Calculated properties

Formula, Space group, System, Method, Remark, Result
NiTeO₂, "P1, #1", "Au dopant on a Ni site (Au_Ni) (4-fold site), 1 in 8", TASK, -, total spin moment per cell 1.006 μ_B; maximum spin magnetic moment on a single atom 1.520 μ_B
Li₂SnI₄, "P1̄, #2", "neutral I vacancy defect (Vac_I) (5-fold site), 35-atom cell", MGGAC, -, total spin moment per cell 1.019 μ_B; maximum spin magnetic moment on a single atom 0.258 μ_B
zincblende HgSe, "F4̄3m, #216", "Ir dopant on a Hg site (Ir_Hg), 1 in 16", M08-HX, doubtful, total spin moment per cell 3 μ_B; maximum spin magnetic moment on a single atom 1.841 μ_B
CdZnO₂, "Cm, #8", "Cu dopant on a Cd site (Cu_Cd) (site 2 of 2), 25% Cu", DFT-LDA, doubtful, total spin moment per cell 0.000 μ_B; maximum spin magnetic moment on a single atom 0.000 μ_B
HfSSe, "P1, #1", "Sb dopant on a Se site (Sb_Se) (site 1 of 5), 1 in 10", TM, doubtful, total spin moment per cell 0.336 μ_B; maximum spin magnetic moment on a single atom 0.070 μ_B
rhombohedral LaGaO₃, "R3̄c, #167", "Mo dopant on a Ga site (Mo_Ga), 1 in 8", r2SCAN+D3(BJ)-ATM, -, total spin moment per cell 3 μ_B; maximum spin magnetic moment on a single atom 1.776 μ_B
Ni₂SiO₄ spinel, -, "Nb dopant on a Ni site (Nb_Ni), 1 in 8", DFT (PBEsol), "doubtful: the moment doesn't fit the electron count, so bands are partly filled on this k-mesh", total spin moment per cell 11.12 μ_B; maximum spin magnetic moment on a single atom 1.544 μ_B
Ca₃UO₆, "R3̄, #148", "Sc dopant on a Ca site (Sc_Ca), 1 in 12", BEEF-vdW, -, total spin moment per cell 1 μ_B; maximum spin magnetic moment on a single atom 0.311 μ_B
cubic perovskite SrTiO₃, -, "Hf dopant on a Sr site (Hf_Sr), 1 in 8", r2SCAN meta-GGA, "doubtful: the moment doesn't fit the electron count, so bands are partly filled on this k-mesh", total spin moment per cell 0.667 μ_B; maximum spin magnetic moment on a single atom 0.062 μ_B
Li2O, Fm-3m, "Cd substituting for Li, 1 in 32", rev-vdW-DF2, -, total spin moment per cell 0.998 μ_B; maximum spin magnetic moment on a single atom 0.184 μ_B
Fe₄OF₇, "Imm2, #44", "Ru dopant on a Fe site (Ru_Fe) (site 1 of 3), 1 in 12", r2SCAN meta-GGA, "doubtful: the moment doesn't fit the electron count, so bands are partly filled on this k-mesh", total spin moment per cell 3.929 μ_B; maximum spin magnetic moment on a single atom 3.825 μ_B
MgAl2O4, Cmcm, "Re substituting for Mg, 1 in 6", SCAN+rVV10, -, total spin moment per cell 0.999 μ_B; maximum spin magnetic moment on a single atom 0.837 μ_B
InAsO₄, "Cmcm, #63", "neutral In vacancy defect (Vac_In), 36-atom cell", r2SCAN+D3(BJ), -, total spin moment per cell 1 μ_B; maximum spin magnetic moment on a single atom 0.697 μ_B
Mg₂Cr₃GaS₈, "R3̄m, #166", "neutral Cr-on-Mg antisite defect (Cr_Mg), 28-atom cell", r2SCAN+rVV10, not the ground state, total spin moment per cell 22 μ_B; maximum spin magnetic moment on a single atom 3.440 μ_B
KTaN2, I-42d, "neutral K vacancy, 32-atom cell", RS-DDH, doubtful, total spin moment per cell 0.500 μ_B; maximum spin magnetic moment on a single atom 0.078 μ_B
breathing pyrochlore CuGaCr₄S₈, -, "neutral Cu-on-S antisite defect (Cu_S) (next to 3 Cr and 1 Cu), 28-atom cell", SOGGA11, "not the ground state; doubtful: the moment doesn't fit the electron count, so bands are partly filled on this k-mesh", total spin moment per cell 23.45 μ_B; maximum spin magnetic moment on a single atom 2.793 μ_B
Ag2InGaSe2Te2, C2, "Sb substituting for Se, 1 in 8", DFT-LDA, doubtful, total spin moment per cell 0.000 μ_B; maximum spin magnetic moment on a single atom 0.000 μ_B
rutile-type NiF₂, -, "Cl dopant on a F site (Cl_F), 1 in 16", r2SCAN+rVV10, -, total spin moment per cell 0.000 μ_B; maximum spin magnetic moment on a single atom 1.748 μ_B
Ba3Ti2MnO9, P-3m1, "neutral Ba vacancy (site 2 of 2), 30-atom cell", BLYP, -, total spin moment per cell 4 μ_B; maximum spin magnetic moment on a single atom 2.335 μ_B
Sr₃AlO₄H, "I4/mcm, #140", "neutral Sr vacancy defect (Vac_Sr) (10-fold site), 36-atom cell", r2SCAN meta-GGA, "doubtful: the moment doesn't fit the electron count, so bands are partly filled on this k-mesh", total spin moment per cell 1.86 μ_B; maximum spin magnetic moment on a single atom 0.169 μ_B
CaMnCl₄, -, "Al dopant on a Mn site (Al_Mn) in a sheet, 1 in 6", r2SCAN+rVV10, -, total spin moment per cell 24 μ_B; maximum spin magnetic moment on a single atom 4.550 μ_B
Mg₂SiO₄, "P3̄m1, #164", "Ni dopant on a Mg site (Ni_Mg) (site 2 of 2), 1 in 12", r2SCAN+rVV10, -, total spin moment per cell 2 μ_B; maximum spin magnetic moment on a single atom 1.666 μ_B
orthorhombic La₂CoO₄, -, "N dopant on an O site (N_O) (6-fold site), 1 in 16", HSE03, doubtful, total spin moment per cell 9 μ_B
Mg2TiSiN4, Pmn21, "neutral Si vacancy, 32-atom cell", r2SCAN meta-GGA, -, total spin moment per cell 4 μ_B; maximum spin magnetic moment on a single atom 0.643 μ_B
Bi2SO6, C2/c, "H substituting for O (site 1 of 3), 4.17% H", DFT (PBEsol), -, total spin moment per cell 1 μ_B; maximum spin magnetic moment on a single atom 0.172 μ_B
minium (Pb₃O₄), -, "B dopant on an O site (B_O) (site 1 of 2), 1 in 16", DFT (PBEsol), -, total spin moment per cell 1 μ_B; maximum spin magnetic moment on a single atom 0.303 μ_B
MgV2O5, Cmcm, "Cu substituting for V, 1 in 12", DFT (PBEsol), -, total spin moment per cell 8 μ_B; maximum spin magnetic moment on a single atom 0.715 μ_B
B5P2AsSb2, R3m, "Sn substituting for Sb (site 2 of 2), 1 in 6", optB88-vdW, doubtful, total spin moment per cell 0.000 μ_B; maximum spin magnetic moment on a single atom 0.000 μ_B
RuFeTe4, P2/m, "neutral Ru vacancy, 24-atom cell", DFT (PBEsol), "doubtful: the moment doesn't fit the electron count, so bands are partly filled on this k-mesh", total spin moment per cell 0.506 μ_B; maximum spin magnetic moment on a single atom 0.127 μ_B
K₃NaZn₂Sn₂, "Pm, #6", "neutral K vacancy defect (Vac_K) (site 2 of 3), 32-atom cell", r2SCAN meta-GGA, "doubtful: the moment doesn't fit the electron count, so bands are partly filled on this k-mesh", total spin moment per cell 0.750 μ_B; maximum spin magnetic moment on a single atom 0.099 μ_B
Ca₂SiS₄, "Fddd, #70", "Na dopant on a Ca site (Na_Ca), 1 in 8", HSE06 hybrid DFT, doubtful, total spin moment per cell 1 μ_B
PrFe₄As₁₂, "Im3̄, #204", "neutral As-on-Fe antisite defect (As_Fe), 34-atom cell", vdW-DF2, doubtful, total spin moment per cell 4.994 μ_B